First-principles data

Formula	System	Theory	Shortest center-to-ligand Te-Cl distance [Å]	Center-to-ligand d_max(Te–Cl) [Å]	Smallest Cl–Te–Cl bond angle [°]	Largest Cl–Te–Cl bond angle [°]
gaseous TeCl4⁺	doublet, cation of: tellurium tetrachloride	ωB97X-D3(BJ)	2.233	2.342	98	154